Simulation summary

HfSiC2 in P-4m2
functional: PBE
single-crystal elastic constant C44: 26.02 GPa
Poisson's ratio from the Hill-averaged bulk and shear moduli: 0.380
longitudinal acoustic velocity (polycrystalline average): 5.575 km s⁻¹
polycrystalline transverse sound velocity: 2.452 km s⁻¹
Debye temperature from elastic wave velocities: 348.4 K

Y2ScInN4 in #160
functional: MACE-MPA-0+D3(BJ) (machine-learned potential)
single-crystal elastic constant C44: 102.9 GPa
Poisson's ratio from the Hill-averaged bulk and shear moduli: 0.238
longitudinal acoustic velocity (polycrystalline average): 7.191 km s⁻¹
polycrystalline transverse sound velocity: 4.218 km s⁻¹
Debye temperature from elastic wave velocities: 589.1 K

Co6Ge2Si in #174
functional: PET-OMat-S (machine-learned potential)
single-crystal elastic constant C44: 95.47 GPa
Poisson's ratio from the Hill-averaged bulk and shear moduli: 0.297
longitudinal acoustic velocity (polycrystalline average): 5.901 km s⁻¹
polycrystalline transverse sound velocity: 3.169 km s⁻¹
Debye temperature from elastic wave velocities: 466.7 K

ordered In0.2Sc0.8N in #166
functional: PET-OMat-S (machine-learned potential)
single-crystal elastic constant C44: 106.3 GPa
Poisson's ratio from the Hill-averaged bulk and shear moduli: 0.227
longitudinal acoustic velocity (polycrystalline average): 8.295 km s⁻¹
polycrystalline transverse sound velocity: 4.929 km s⁻¹
Debye temperature from elastic wave velocities: 713.2 K

Li2SbNbO6 in #148
functional: MACE-MPA-0 (machine-learned potential)
single-crystal elastic constant C44: 102.4 GPa
Poisson's ratio from the Hill-averaged bulk and shear moduli: 0.218
longitudinal acoustic velocity (polycrystalline average): 7.201 km s⁻¹
polycrystalline transverse sound velocity: 4.322 km s⁻¹
Debye temperature from elastic wave velocities: 640.2 K

CaBe2As2 in P-3m1
functional: MACE-MPA-0 (machine-learned potential)
single-crystal elastic constant C44: 28.56 GPa
Poisson's ratio from the Hill-averaged bulk and shear moduli: 0.269
longitudinal acoustic velocity (polycrystalline average): 5.796 km s⁻¹
polycrystalline transverse sound velocity: 3.259 km s⁻¹
Debye temperature from elastic wave velocities: 411.2 K

wurtzite GaSb
functional: LDA
single-crystal elastic constant C44: 26.69 GPa
Poisson's ratio from the Hill-averaged bulk and shear moduli: 0.250
H_V (empirical estimate): 5.060 GPa
longitudinal acoustic velocity (polycrystalline average): 4.189 km s⁻¹
polycrystalline transverse sound velocity: 2.419 km s⁻¹
Debye temperature from elastic wave velocities: 264.0 K
measured: GaSb (F-43m): microindentation hardness = 4.48 GPa, longitudinal speed of sound = 4.3 km/s, transverse speed of sound = 2.52 km/s, Debye temperature = 266 K (referred to 0 K); GaSb (sphalerite, F-43m): Poisson's ratio = 0.3

Ti3Mo3Al2C4 in #156
functional: PET-OMat-S (machine-learned potential)
single-crystal elastic constant C44: 130.7 GPa
Poisson's ratio from the Hill-averaged bulk and shear moduli: 0.235
longitudinal acoustic velocity (polycrystalline average): 7.511 km s⁻¹
polycrystalline transverse sound velocity: 4.418 km s⁻¹
Debye temperature from elastic wave velocities: 627.9 K

TiWCN in #156
functional: PET-MAD-S 1.6 (machine-learned potential)
single-crystal elastic constant C44: 132.1 GPa

HfCo6Ge4Si2 in P-6m2
functional: MACE-MPA-0 (machine-learned potential)
single-crystal elastic constant C44: 75.24 GPa
Poisson's ratio from the Hill-averaged bulk and shear moduli: 0.282
longitudinal acoustic velocity (polycrystalline average): 5.942 km s⁻¹
polycrystalline transverse sound velocity: 3.272 km s⁻¹
Debye temperature from elastic wave velocities: 462.9 K

SnZrO3 in #221, same cell size and shape as PbZrO3
functional: SCAN
single-crystal elastic constant C44: 60.60 GPa
Poisson's ratio from the Hill-averaged bulk and shear moduli: 0.298
longitudinal acoustic velocity (polycrystalline average): 6.764 km s⁻¹
polycrystalline transverse sound velocity: 3.630 km s⁻¹
Debye temperature from elastic wave velocities: 497.5 K

PbGe9 in R3m
functional: SevenNet-0 (machine-learned potential)
single-crystal elastic constant C44: 9.80 GPa
Poisson's ratio from the Hill-averaged bulk and shear moduli: 0.392
longitudinal acoustic velocity (polycrystalline average): 3.075 km s⁻¹
polycrystalline transverse sound velocity: 1.296 km s⁻¹
Debye temperature from elastic wave velocities: 147.7 K

MgCd2PAs in #156
functional: PBEsol
single-crystal elastic constant C44: 22.64 GPa

ScGa2AlO6 in #146
functional: MACE-MPA-0+D3(BJ) (machine-learned potential)
single-crystal elastic constant C44: 84.81 GPa
Poisson's ratio from the Hill-averaged bulk and shear moduli: 0.306
longitudinal acoustic velocity (polycrystalline average): 7.928 km s⁻¹
polycrystalline transverse sound velocity: 4.191 km s⁻¹
Debye temperature from elastic wave velocities: 648.2 K

TiTaNb2Ni8 in #160
functional: PET-OMat-S (machine-learned potential)
single-crystal elastic constant C44: 80.85 GPa
Poisson's ratio from the Hill-averaged bulk and shear moduli: 0.307
longitudinal acoustic velocity (polycrystalline average): 5.729 km s⁻¹
polycrystalline transverse sound velocity: 3.025 km s⁻¹
Debye temperature from elastic wave velocities: 429.8 K

Sr2BiH in #123
functional: PET-MAD-S 1.6 (machine-learned potential)
single-crystal elastic constant C44: 22.60 GPa
Poisson's ratio from the Hill-averaged bulk and shear moduli: 0.182
longitudinal acoustic velocity (polycrystalline average): 3.547 km s⁻¹
polycrystalline transverse sound velocity: 2.212 km s⁻¹
Debye temperature from elastic wave velocities: 230.3 K

InGaPSb in #156, same cell size and shape as InGaAsSb
functional: PET-OMAD-S (machine-learned potential)
single-crystal elastic constant C44: 21.38 GPa
Poisson's ratio from the Hill-averaged bulk and shear moduli: 0.259
longitudinal acoustic velocity (polycrystalline average): 3.836 km s⁻¹
polycrystalline transverse sound velocity: 2.188 km s⁻¹
Debye temperature from elastic wave velocities: 237.2 K

ordered CoSi0.25Ge0.75 in #146
functional: MACE-MPA-0 (machine-learned potential)
single-crystal elastic constant C44: 82.69 GPa
Poisson's ratio from the Hill-averaged bulk and shear moduli: 0.286
longitudinal acoustic velocity (polycrystalline average): 6.005 km s⁻¹
polycrystalline transverse sound velocity: 3.288 km s⁻¹
Debye temperature from elastic wave velocities: 477.3 K

CuAu-ordered In0.5Ga0.5Sb
functional: r2SCAN
single-crystal elastic constant C44: 33.45 GPa
Poisson's ratio from the Hill-averaged bulk and shear moduli: 0.264
H_V (empirical estimate): 3.949 GPa
longitudinal acoustic velocity (polycrystalline average): 3.833 km s⁻¹
polycrystalline transverse sound velocity: 2.171 km s⁻¹
Debye temperature from elastic wave velocities: 226.3 K

Mg4GeSiO8 in #156
functional: rigid-ion Morse (force field)
single-crystal elastic constant C44: 59.34 GPa

BaCd2CSe in #156
functional: PBE
remark: doubtful
single-crystal elastic constant C44: 30.48 GPa
Poisson's ratio from the Hill-averaged bulk and shear moduli: 0.274
longitudinal acoustic velocity (polycrystalline average): 3.694 km s⁻¹
polycrystalline transverse sound velocity: 2.060 km s⁻¹
Debye temperature from elastic wave velocities: 235.5 K

Li4Rh2HgSi in #160
functional: PET-OMAD-S (machine-learned potential)
single-crystal elastic constant C44: 18.52 GPa

AlSc2N3 in #164
functional: MACE-MPA-0 (machine-learned potential)
single-crystal elastic constant C44: 133.9 GPa
Poisson's ratio from the Hill-averaged bulk and shear moduli: 0.227
longitudinal acoustic velocity (polycrystalline average): 9.824 km s⁻¹
polycrystalline transverse sound velocity: 5.837 km s⁻¹
Debye temperature from elastic wave velocities: 878.6 K

ordered MgS0.5Se0.5 in #115
functional: PET-OMAD-S (machine-learned potential)
single-crystal elastic constant C44: 20.53 GPa
Poisson's ratio from the Hill-averaged bulk and shear moduli: 0.371
longitudinal acoustic velocity (polycrystalline average): 5.013 km s⁻¹
polycrystalline transverse sound velocity: 2.270 km s⁻¹
Debye temperature from elastic wave velocities: 263.2 K